[r2SCAN+D4] CaCu2S2(11-20) surface in #164, d_slab = 15.4 Å: surface energy = 0.80 J/m2
[HSE06] Ba2PtPdGa6(11-20) surface in #166, d_slab = 9.8 Å (remark: doubtful: it includes the strain energy of another functional's geometry): surface energy = 0.83 J/m2
[HSE06] CoPt2(110) surface in #139, d_slab = 5.7 Å (remark: doubtful: it includes the strain energy of another functional's geometry): surface energy = 2.08 J/m2
[PET-OMat-S (machine-learned potential)] CaYAgAl(110) surface in #216, d_slab = 10.2 Å: surface energy = 0.75 J/m2
[HISS+SOC] K2HOBr(100) surface in #11, d_slab = 19.0 Å (remark: doubtful: it includes the strain energy of another functional's geometry): surface energy = 0.20 J/m2
[r2SCAN] MgCd2ZnS4(11-20) surface in #160, d_slab = 8.0 Å: surface energy = 0.48 J/m2
[HISS+SOC] La3Zn2Al(110) surface in #123, d_slab = 13.0 Å (remark: doubtful: it includes the strain energy of another functional's geometry): surface energy = 0.84 J/m2
[r2SCAN+SOC] YZrGe(100) surface in #129, d_slab = 16.5 Å (remark: doubtful: it includes the strain energy of another functional's geometry): surface energy = 1.59 J/m2
[r2SCAN+rVV10] ScRh3(311) surface in #221, d_slab = 3.5 Å: surface energy = 2.67 J/m2
[r2SCAN+rVV10+SOC] HfV6Sn6(10-11) surface in #191, d_slab = 12.4 Å (remark: doubtful: it includes the strain energy of another functional's geometry): surface energy = 1.75 J/m2
[HISS+SOC] InSnSb(11-20) surface in #156, d_slab = 10.7 Å (remark: doubtful: it includes the strain energy of another functional's geometry): surface energy = 0.39 J/m2
[HSE06] Ta3NbMn2(101) surface in #123, d_slab = 11.7 Å (remark: doubtful: it includes the strain energy of another functional's geometry): surface energy = 3.32 J/m2